HSE06 predicts that the (10-10) face of SrIn5 [P6/mmm] (17.9 Å thick) has a D(E) averaged from about 0.2 eV below to about 0.2 eV above EF of 0.501 states/eV per atom.